rev-vdW-DF2//r2SCAN+rVV10 predicts that the reaction [C8H17O3P]H* + HfCp(NMe2)3 → [C8H17O3P]Hf(C5H5)(NMe2)2* + HNMe2 (HfCp(NMe2)3 = (cyclopentadienyl)tris(dimethylamido)hafnium) at a full inhibitor layer of octylphosphonic acid (bound by OctPO3H2 + OH* → PC8H18O3* + H2O; 4.1 per nm²), less one molecule per cell, on amorphous SiO2 with 4.1 OH per nm² (1.45 nm² cell) (remark: not checked against measurements; one patch of a glass that a learned potential made; the reference layer relaxed to a lower form; the slab has a lower form) has a reaction energy (from the separated reactants to the separated products) of -0.56 eV. optB88-vdW//r2SCAN+rVV10 gives the reaction O-H* + HfCp(NMe2)3 → O-Hf(C5H5)(NMe2)2* + HNMe2 (HfCp(NMe2)3 = (cyclopentadienyl)tris(dimethylamido)hafnium) on hydroxylated rutile SnO₂ (110) slab with 4.7 terminal OH/nm² and 4.7 bridging OH/nm² (1.29 nm² supercell) (remark: not checked against measurements; sensitive to the slab's thickness) a reaction energy (from the separated reactants to the adsorbed products) of -1.64 eV, a reaction energy (from the separated reactants to the separated products) of -1.18 eV, a reaction energy (from the separated reactants to the separated products, with the surface annealed) of -1.22 eV and a desorption energy of the gaseous product of 0.45 eV. optB88-vdW//r2SCAN+rVV10 predicts that the reaction HfCp(NMe2)3 → C11H22HfN3* + H* (by C-H scission; HfCp(NMe2)3 = (cyclopentadienyl)tris(dimethylamido)hafnium) at a full inhibitor layer of (dimethylamino)dimethyl(octyl)silane (bound by SiMe2(nOct)(NMe2) → SiC11H26N* + CH3*; 1.3 per nm²) on clean tungsten (110) surface (1.48 nm² supercell) (remark: not checked against measurements) has a reaction energy (from the separated reactants to the adsorbed products) of -0.39 eV. r2SCAN+rVV10 predicts that the reaction Ru(tmm)(CO)3 → Ru(tmm)(CO)2* + CO* (Ru(tmm)(CO)3 = tricarbonyl(trimethylenemethane)ruthenium) at a full inhibitor layer of HCOOH (bound by HCOOH → CHO2* + ½ H2; 6.7 per nm²), less one molecule per cell, on bare Cu(111) (1.48 nm² cell) (remark: not checked against measurements; the inhibitors move aside, over an unknown barrier) has a reaction energy (from the separated reactants to the adsorbed products) of 0.02 eV.